Calculated properties

Calculations on W incorporated on the Hf sublattice complexed with La incorporated on the Hf sublattice in monoclinic hafnium oxide (charge +2, spin 1/2, about C1 symmetry, nucleus: O with 1 O at 2.09 Å and 4 Hf at 2.19 to 2.56 Å, with the most spin) with HSE06 yield a principal component of A(¹⁷O) with the smallest absolute value of 8.38 MHz, a principal component of A(¹⁷O) with the second-largest magnitude of 9.45 MHz, a principal component of A(¹⁷O) with the largest absolute value of -237 MHz and a core-polarization contribution to the ¹⁷O isotropic hyperfine coupling constant of 70.5 MHz. Calculations on Ag incorporated on the Al sublattice in α-alumina (charge 0, spin 1, about C3 symmetry, nucleus: O with 4 Al at 1.84 to 2.00 Å, 4.2 Å from the atom with the most spin, mean of 3 alike) with HSE06 yield a principal component of A(¹⁷O) with the smallest absolute value of -1.45 MHz, a principal component of A(¹⁷O) with the second-largest magnitude of -1.55 MHz, a principal component of A(¹⁷O) with the largest absolute value of -4.84 MHz and a core-polarization contribution to the ¹⁷O isotropic hyperfine coupling constant of 0.81 MHz.